We ran r2SCAN+rVV10 on InEr2Se in Cmcm, orthorhombic and found that its crystal density is 8.90 g/cm3, its energy relative to competing phases is -7 meV/atom and its DOS at EF is 0.42 per eV per atom.

When CsCl-type IrTm is calculated with r2SCAN meta-GGA, the crystal density is 15.91 g/cm3, the energy relative to competing phases is -48 meV/atom and the DOS at EF is 0.34 per eV per atom.

We ran r2SCAN+U on CrFeTeO6 in P4_2nm, tetragonal and found that its crystal density is 5.76 g/cm3 and its energy relative to competing phases is 2 meV/atom.

When In3BiSe2 in I4/mmm, tetragonal is calculated with r2SCAN+rVV10, the crystal density is 7.36 g/cm3, the energy relative to competing phases is 61 meV/atom, the atomisation energy per atom is 3.04 eV per atom and the DOS at EF is 0.32 per eV per atom.

We ran r2SCAN meta-GGA on Rh4SrAs3 in Pnma, orthorhombic and found that its crystal density is 8.27 g/cm3, its energy relative to competing phases is 18 meV/atom, its atomisation energy per atom is 4.76 eV per atom and its DOS at EF is 0.42 per eV per atom.

When ZrCaSb in P4/nmm, tetragonal is calculated with r2SCAN meta-GGA, the crystal density is 5.23 g/cm3, the energy relative to competing phases is 18 meV/atom, the atomisation energy per atom is 4.36 eV per atom and the DOS at EF is 0.27 per eV per atom.

We ran r2SCAN meta-GGA on TiDyKO4 in Pbcm, orthorhombic and found that its crystal density is 5.55 g/cm3 and its energy relative to competing phases is -5 meV/atom.

We ran r2SCAN meta-GGA on Al8Fe4Ho in I4/mmm, tetragonal and found that its crystal density is 5.31 g/cm3, its energy relative to competing phases is -28 meV/atom and its DOS at EF is 0.47 per eV per atom.

We ran r2SCAN meta-GGA on Zr3N4 in Pnma, orthorhombic (NSP calculation) and found that its crystal density is 6.62 g/cm3 and its atomisation energy per atom is 6.90 eV per atom. When Zr3N4 (cubic (c-Zr3N4), I-43d) is measured, the density is 7.15 g/cm³.

We ran r2SCAN meta-GGA on LaSbS3 in Pnma, orthorhombic and found that its crystal density is 4.99 g/cm3, its energy relative to competing phases is 41 meV/atom and its atomisation energy per atom is 4.44 eV per atom.

When Ni7Hf3Si4 in C2/m, monoclinic is calculated with r2SCAN meta-GGA, the crystal density is 9.64 g/cm3, the energy relative to competing phases is 53 meV/atom, the atomisation energy per atom is 5.77 eV per atom and the DOS at EF is 0.62 per eV per atom.

We ran r2SCAN meta-GGA on cubic PbHfO3 in Pm-3m and found that its crystal density is 10.21 g/cm3, its energy relative to competing phases is 61 meV/atom and its atomisation energy per atom is 6.26 eV per atom.

When W16Ba7SbO48 in P1, triclinic is calculated with r2SCAN+U, the crystal density is 7.06 g/cm3 and the energy relative to competing phases is 102 meV/atom.

We ran r2SCAN meta-GGA on Cr2V2C3 in Cmcm, orthorhombic (NSP calculation) and found that its crystal density is 6.28 g/cm3, its atomisation energy per atom is 5.83 eV per atom and its DOS at EF is 0.626 per eV per atom.

We ran r2SCAN+U+rVV10 on VMoO5 in P4/n and found that its crystal density is 4.25 g/cm3 and its energy relative to competing phases is 21 meV/atom.

When TaCu2RbSe4 in Ama2, orthorhombic is calculated with r2SCAN meta-GGA, the crystal density is 5.45 g/cm3, the energy relative to competing phases is -10 meV/atom and the atomisation energy per atom is 4.21 eV per atom.

When Li2CaGeO4 in I-42m is calculated with r2SCAN meta-GGA, the crystal density is 3.66 g/cm3, the energy relative to competing phases is -15 meV/atom and the atomisation energy per atom is 5.01 eV per atom.

We ran r2SCAN meta-GGA on Au2Ba in P6/mmm, hexagonal and found that its crystal density is 10.36 g/cm3, its energy relative to competing phases is -64 meV/atom, its atomisation energy per atom is 3.76 eV per atom and its DOS at EF is 0.29 per eV per atom.

We ran r2SCAN meta-GGA on SrN2O6 in Pa-3, cubic and found that its crystal density is 3.00 g/cm3, its energy relative to competing phases is -354 meV/atom and its atomisation energy per atom is 4.33 eV per atom. When it is measured, the density is 2.93 g/cm³.

When CuGeAsS in R3m, rhombohedral is calculated with r2SCAN meta-GGA, the crystal density is 5.04 g/cm3, the energy relative to competing phases is -18 meV/atom, the atomisation energy per atom is 3.66 eV per atom and the DOS at EF is 0.03 per eV per atom.

We ran r2SCAN+rVV10 on hexagonal In2ZnS4 in P-3m1, trigonal and found that its crystal density is 4.34 g/cm3, its energy relative to competing phases is 83 meV/atom and its atomisation energy per atom is 3.51 eV per atom. In experiments on In2ZnS4 (layered hexagonal), the density is 4.38 g/cm³.

When CdCaO2 in P4/mmm, tetragonal is calculated with r2SCAN meta-GGA, the crystal density is 5.74 g/cm3, the energy relative to competing phases is 2 meV/atom and the atomisation energy per atom is 4.45 eV per atom.

When CdK6O4 in P6_3mc, hexagonal is calculated with r2SCAN+rVV10, the crystal density is 3.24 g/cm3, the energy relative to competing phases is -35 meV/atom and the atomisation energy per atom is 2.97 eV per atom.

When K3CrO8 in I-42m, tetragonal is calculated with r2SCAN+U, the crystal density is 2.91 g/cm3 and the energy relative to competing phases is 172 meV/atom. Measurements on K3CrO8 (I-42m) find a density of 2.89 g/cm³ (tetragonal).